First-principles data

TM predicts that TiSnS2Se2 (Imm2) has an electronic DOS in a window of about ±0.4 eV centered on the Fermi energy of 0.241 states/eV per atom.
r2SCAN+SOC gives substitutional tungsten on the scandium site in NbSc2Si2 (P4/mbm, no. 127) (1 in every 12 substituted) an electronic DOS in a window of about ±0.4 eV centered on the Fermi energy of 0.681 states/eV per atom.
HSE06 gives a neutral magnesium-on-zinc antisite defect (site 2 of 4) in Mg3SnZn8 (P3m1, no. 156) (periodic cell with 36 atoms) an electronic DOS in a window of about ±0.4 eV centered on the Fermi energy of 0.250 states/eV per atom.
r²SCAN predicts that Re substituting for Sn in Cu3Sn (P63/mmc) (1 in 6) has an electronic DOS in a window of about ±0.4 eV centered on the Fermi energy of 0.374 states/eV per atom.
r²SCAN gives Bi substituting for Te (4-fold site) in Sc4GeTe4 (C2/m) (1 in 24) an electronic DOS in a window of about ±0.4 eV centered on the Fermi energy of 0.170 states/eV per atom.
r²SCAN predicts that CoNi3Pt2 (Pm, no. 6) has an electronic DOS in a window of about ±0.4 eV centered on the Fermi energy of 0.925 states/eV per atom, a degree of spin polarisation around EF of -63.90 %, a largest single-site spin moment (m_max) of 2.087 μ_B and a mixing energy relative to NiPt and NiCo in the P2/m structure of -4.475 meV per atom.
r2SCAN-L predicts that Ir3PdYb2 (R-3m, no. 166) has an electronic DOS in a window of about ±0.4 eV centered on the Fermi energy of 0.712 states/eV per atom.
r²SCAN gives substitutional indium on the iridium site in Al3CuHf3Ir2 (P31m, no. 157) (1 in every 6 substituted) an electronic DOS in a window of about ±0.4 eV centered on the Fermi energy of 0.359 states/eV per atom.
HSE06 gives Si substituting for C in Zr3C2S (P63/mmc) (1 in 16) an electronic DOS in a window of about ±0.4 eV centered on the Fermi energy of 0.179 states/eV per atom.
r²SCAN predicts that a neutral calcium-on-manganese antisite defect in BaCaMn2O5 (P4/mmm, no. 123) (periodic cell with 36 atoms) (remark: not the ground state) has an electronic DOS in a window of about ±0.4 eV centered on the Fermi energy of 0.137 states/eV per atom, a degree of spin polarisation around EF of 99.74 %, a cell spin magnetic moment of 27 μ_B and a largest single-site spin moment (m_max) of 3.474 μ_B.
r²SCAN gives Cu substituting for Fe (8-fold site) in Fe3Al2Si (P-3m1) (1 in 27) (remark: doubtful) an electronic DOS in a window of about ±0.4 eV centered on the Fermi energy of 0.662 states/eV per atom, a degree of spin polarisation around EF of -19.57 %, a cell spin magnetic moment of 7.906 μ_B and a largest single-site spin moment (m_max) of 1.634 μ_B.
rev-vdW-DF2 predicts that substitutional lead on the germanium site in Al4GePt3Sr2 (P-4m2, no. 115) (1 in every 4 substituted) has an electronic DOS in a window of about ±0.4 eV centered on the Fermi energy of 0.488 states/eV per atom.
HSE06 predicts that substitutional niobium on the cobalt site in C15 Co2Ti (1 in every 16 substituted) has an electronic DOS in a window of about ±0.4 eV centered on the Fermi energy of 0.834 states/eV per atom.
HSE06 gives a neutral vacancy on the germanium sublattice (next to 5 Ge and 5 Mo) in Ge7Mo3SiTa (Pm, no. 6) (periodic cell with 24 atoms) an electronic DOS in a window of about ±0.4 eV centered on the Fermi energy of 0.338 states/eV per atom.
BLYP predicts that neutral carbon at an interstitial site in Ge4Rh6Zr (P-6m2, no. 187) (periodic cell with 33 atoms) has an electronic DOS in a window of about ±0.4 eV centered on the Fermi energy of 0.453 states/eV per atom.
r²SCAN predicts that a neutral aluminum-on-gold antisite defect (4-fold site) in Al2Au4LaZn (R-3m, no. 166) (periodic cell with 32 atoms) has an electronic DOS in a window of about ±0.4 eV centered on the Fermi energy of 0.375 states/eV per atom.